When CrO$_{6}$PbTe (space group C2) is calculated with r2SCAN + SOC, the magnetic anisotropy constant is 0.032 MJ/m³ and the magnetic anisotropy energy is 0.025 meV per magnetic atom.

When La2Ni3CuAs4 (space group P-4m2) is calculated with r²SCAN, the mean interband ε2 from 800 to 2500 nm is 30.

When the Mn-Ru-Al compound MnRuAl$_{2}$ (space group P4/mmm) is calculated with r²SCAN, the reflectance (450 nm) is 53 %, the reflectance (550 nm) is 51 %, the reflectance (633 nm) is 49 % and the reflectance (650 nm) is 49 %.

We ran r2SCAN+rVV10 on C$_{13}$H$_{11}$FeN$_{2}$O$_{9}$ (space group P$\bar{1}$) and found that its field gradient Vzz (Fe) is -4.48 ×10²¹ V/m² and its field gradient's asymmetry (Fe) is 0.52.

We ran r2SCAN+U+rVV10 on the potassium calcium iron chloride KCaFeCl$_{5}$ (space group C2/c) and found that its largest spin moment within a sphere is 3.51 μB.

When the cesium thallium chloride Cs$_{2}$TlCl$_{3}$ (space group R$\bar{3}$c) is calculated with r2SCAN+rVV10, the electrons per atom (filled shells, Cs 5p) is 6.0, the band centre from the valence band top (filled shells, Cs 5p) is -7.00 eV, the electrons per atom (filled shells, Tl 6s) is 1.9, the band centre from the valence band top (filled shells, Tl 6s) is -3.57 eV, the electrons per atom (filled shells, Tl 6p) is 0.7 and the electrons per atom (filled shells, Cl 3p) is 5.7.

When KCu2NbSe4 (space group Ama2) is calculated with r2SCAN+rVV10 shifted to the HSE06 gap, the refractive index at 589 nm (along a) is 2.84, the refractive index at 589 nm (along b) is 2.84 and the refractive index at 589 nm (along c) is 2.96.

When the V-Mn-Ir compound VMnIr$_{2}$ (space group Pmm2) is calculated with r²SCAN, the plasma frequency is 3.17 eV, the rms Fermi velocity is 2.88 ×10⁵ m/s, the resistivity times mean free path is 15.5 ×10⁻¹⁶ Ω m², the lowest plasma frequency is 2.20 eV, the highest plasma frequency is 3.81 eV and the resistivity times mean free path along best axis is 10.4 ×10⁻¹⁶ Ω m².

We ran r2SCAN+rVV10 on Tl2OsBr2Cl4 (space group C2/m) and found that its formation energy is -0.87 eV/atom.

We ran r²SCAN on the Ba-Sr-Mg compound Ba$_{3}$SrMg$_{8}$ (space group P3m1) and found that its field gradient Vzz (Sr) is 1.37 ×10²¹ V/m², its field gradient's asymmetry (Sr) is 0.00, its quadrupole coupling size (Sr) is 10.1 MHz and its highest NQR line (Sr) is 1.68 MHz.

When rubidium manganese hydride (Rb2MnH6) (space group Fm-3m) is calculated with r²SCAN, the mean electron effective mass is 14.00 m_e.

We ran r²SCAN on the magnesium zinc oxide Mg$_{3}$ZnO$_{4}$ (space group Pmmm) and found that its mean electron effective mass is 0.34 m_e.

When AcCl$_{2}$H (space group P2$_{1}$/m) is calculated with r²SCAN, the formation energy is -2.14 eV/atom.

We ran r²SCAN on the Co-Ni-Pt compound Co$_{2}$NiPt (space group I$\bar{4}$m2) and found that its mean Bader charge (Co) is 0.37 e, its mean Bader charge (Ni) is 0.11 e and its mean Bader charge (Pt) is -0.85 e.

We ran r²SCAN on CNa$_{2}$S$_{3}$ (space group C2/c) and found that its mean electron effective mass is 1.00 m_e.

We ran r²SCAN on the palladium bismuth selenide Pd$_{5}$Bi$_{2}$Se$_{2}$ (space group C2/m) and found that its permittivity at 633 nm (ε1) is -3.8 and its permittivity at 633 nm (ε2) is 20.

When the strontium zinc chromium oxide SrZnCr$_{2}$O$_{8}$ (space group R$\bar{3}$) is calculated with r²SCAN, the mean Bader basin volume (Sr) is 17.4 Å³, the mean Bader basin volume (Zn) is 8.5 Å³, the mean Bader basin volume (Cr) is 7.0 Å³ and the mean Bader basin volume (O) is 13.7 Å³.

When the lanthanum nickel rhodium oxide La$_{2}$NiRhO$_{6}$ (space group C2/m) is calculated with r2SCAN+U, the states at the Fermi level is 0.079 per eV per atom.

When the Rh-Ga compound RhGa$_{2}$ (space group Cmcm) is calculated with r²SCAN, the colour CIELAB (L*) is 74, the colour CIELAB (a*) is 0.00, the colour CIELAB (b*) is -3 and the colour CIELAB (C*) is 3.

We ran r2SCAN+U+rVV10 on the lead manganese bromide PbMnBr$_{6}$ (space group P$\bar{3}$1m) and found that its electrons per atom (filled shells, Pb 6s) is 2.0, its band centre from the valence band top (filled shells, Pb 6s) is -6.64 eV, its electrons per atom (filled shells, Pb 6p) is 1.4, its electrons per atom (filled shells, Mn 3d) is 5.2, its band centre from the valence band top (filled shells, Mn 3d) is -4.38 eV and its electrons per atom (filled shells, Br 4p) is 5.3.

When SrAgCrF6 (space group P21/c) is calculated with r2SCAN+U, the net magnetic moment is 0.33 μB/atom.

We ran r²SCAN on ThFe2Si2 (space group I4/mmm) and found that its sizes of spin moments (with spin-orbit coupling, Fe) is 2.30 μB.

We ran r²SCAN on ZnIn2Ga2 (space group P4/mbm) and found that its interband ε2 (0.5 eV) is 183, its interband ε2 (0.75 eV) is 127, its interband ε2 (1 eV) is 97, its interband ε2 (1.25 eV) is 54, its interband ε2 (1.5 eV) is 37 and its interband ε2 (2 eV) is 20.

We ran r2SCAN shifted to the HSE06 gap on As$_{3}$LiO$_{12}$Ti$_{2}$ (space group R$\bar{3}$c) and found that its refractive index at long wavelengths is 1.86, its electronic permittivity is 3.45, its refractive index at 589 nm is 1.90, its birefringence at long wavelengths is 0.010, its birefringence at 589 nm is 0.014 and its Abbe number is 26.

We ran r²SCAN on Ag2Bi2SeS3 (space group Imm2) and found that its r2SCAN gap without the coupling is 0.32 eV.

When the rubidium magnesium vanadium bromide Rb$_{2}$MgVBr$_{6}$ (space group R$\bar{3}$m) is calculated with r2SCAN+U+rVV10, the formation energy is -1.68 eV/atom.

We ran r2SCAN + SOC on the Fe-Ni compound Fe$_{3}$Ni$_{5}$ (space group Cmmm) and found that its spin magnetisation is 1.65 T.

We ran r²SCAN on the Nb-V-Mo compound NbVMo (space group I4mm) and found that its nearest neighbours (V–Mo) is 2.64 Å and its nearest neighbours (Nb–Mo) is 2.76 Å.

When Ti2VRu3 (space group P4/mmm) is calculated with r²SCAN, the permittivity at 633 nm (ε1) is 26 and the permittivity at 633 nm (ε2) is 37.

We ran r2SCAN shifted to the HSE06 gap on Al$_{2}$EuO$_{8}$Si$_{2}$ (space group P$\bar{3}$c1) and found that its onset of direct absorption at 1 per μm is 4.61 eV, its calculated onset above band gap is 1.64 eV, its onset of direct absorption at 10 per μm is 5.01 eV, its direct absorption at 589 nm is 0.00 per μm and its efficiency of an ideal solar cell 0.5 μm thick by direct absorption is 0.1 %.

When La4Ag2GaAl (space group R-3m) is calculated with r²SCAN, the interband ε2 (3 eV) is 9.4 and the interband ε2 (5 eV) is 7.4.

When the barium manganese scandium oxide Ba$_{3}$Mn$_{2}$ScO$_{9}$ (space group P6$_{3}$/mmc) is calculated with r2SCAN+U, the nearest neighbours (Mn–O) is 1.88 Å, the nearest neighbours (Sc–O) is 2.10 Å and the nearest neighbours (Ba–O) is 2.87 Å.